DFT results

r2SCAN+rVV10 with HSE06 band edges predicts that interstitial H in Bi3B5O12 in Pnma has a (+/-) CTL above the VBM of 3.10 eV and a (+/-) CTL below the CBM of 1.60 eV.
r2SCAN with HSE06 band edges predicts that S on N's site in SrMg2N2 in P-3m1 has a (+/0) CTL above the VBM of 2.90 eV and a (+/0) CTL below the CBM of 0.01 eV.
DD-RSH-CAM predicts that the V(Br) defect in Bi2 Br1 O4 Tb1 in #123 (remark: 4f levels left out) has a (+/0) CTL above the VBM of 2.84 eV and a (+/0) CTL below the CBM of 0.00 eV.
r2SCAN with HSE06 band edges gives the C(N) defect in B1 Ba2 F1 N2 in #62 (crystallographic site 4c, frac. coords. [0.31, 0.25, 0.74]) a (0/-) CTL above the VBM of 1.67 eV and a (0/-) CTL below the CBM of 2.02 eV.